DFT results

## InAl<sub>2</sub>N<sub>3</sub> (space group P2<sub>1</sub>, monoclinic)
hybrid DFT (HSE06) results
calculated largest energy gap near the Fermi level: 2.869 eV
calculated electronic gap between occupied and empty levels: 2.869 eV

## Sc<sub>2</sub>Au<sub>2</sub>SnGe (space group P-4m2, tetragonal), neutral point defect V<sub>Sc</sub> (site 1 of 2), periodic cell with 24 atoms
r2SCAN+D3(BJ) results
calculated largest energy gap near the Fermi level: 0.360 eV
calculated electronic gap between occupied and empty levels: 0.000 eV

## Sn2S3Se (space group Imm2)
revPBE results
calculated largest energy gap near the Fermi level: 0.872 eV
calculated electronic gap between occupied and empty levels: 0.872 eV

## ScBi<sub>2</sub>FeO<sub>6</sub> (space group R3, rhombohedral)
DFT (PBEsol) results
remark: doubtful
calculated largest energy gap near the Fermi level: 0.834 eV
calculated electronic gap between occupied and empty levels: 0.834 eV

## boron subarsenide (B<sub>6</sub>As) (space group R-3m, rhombohedral), neutral point defect V<sub>As</sub>, periodic cell with 56 atoms
revTPSS results
calculated largest energy gap near the Fermi level: 0.861 eV
calculated electronic gap between occupied and empty levels: 0.068 eV
observed: undoped B6As (R-3m): band gap = 3.47 eV

## Li<sub>5</sub>PCl<sub>2</sub> (space group P2/m, monoclinic), neutral point defect V<sub>Li</sub> (site 3 of 5), periodic cell with 32 atoms
hybrid DFT (HSE06) results
calculated largest energy gap near the Fermi level: 1.940 eV
calculated electronic gap between occupied and empty levels: 0.000 eV
maximum atom-resolved spin moment: 0.115 μ_B

## ordered Cd<sub>0.5</sub>Zn<sub>0.5</sub>O (space group P-4m2, tetragonal), neutral point defect V<sub>Zn</sub>, periodic cell with 32 atoms
DFT (PBE) results
remark: doubtful: the moment doesn't fit the electron count, so bands are partly filled on this k-mesh
calculated largest energy gap near the Fermi level: 0.315 eV
calculated electronic gap between occupied and empty levels: 0.000 eV

## lithium hexafluorobismuthate (LiBiF<sub>6</sub>) (space group R-3, rhombohedral)
HSE06@PBE results
calculated largest energy gap near the Fermi level: 5.748 eV
calculated electronic gap between occupied and empty levels: 4.794 eV

## ordered Ge<sub>1.5</sub>Si<sub>1.5</sub>N<sub>4</sub> (space group R-3m, rhombohedral), point defect O<sub>N</sub> (next to 3 Ge and 1 Si), 1 of 16 replaced
revPBE+D3(BJ) results
calculated largest energy gap near the Fermi level: 1.582 eV
calculated electronic gap between occupied and empty levels: 0.000 eV

## Mg<sub>2</sub>Cd<sub>2</sub>STe<sub>3</sub> (space group Pmm2, orthorhombic), point defect Ga<sub>Cd</sub> (next to 4 Te), 1 of 8 replaced
HSE06+D3(BJ) results
calculated largest energy gap near the Fermi level: 1.534 eV
maximum atom-resolved spin moment: 0.106 μ_B

## sodium peroxide (NaO) (space group P-62m, hexagonal), neutral point defect V<sub>O</sub> (site 1 of 2), periodic cell with 36 atoms
HSE06@PBE results
calculated largest energy gap near the Fermi level: 3.972 eV
calculated electronic gap between occupied and empty levels: 3.972 eV

## W<sub>2</sub>Mo<sub>2</sub>SSe<sub>7</sub> (space group Cm, monoclinic), vanadium replacing molybdenum (site 2 of 2), x_V = 25%
DFT-LDA results
remark: doubtful: the moment doesn't fit the electron count, so bands are partly filled on this k-mesh
calculated largest energy gap near the Fermi level: 0.632 eV
calculated electronic gap between occupied and empty levels: 0.000 eV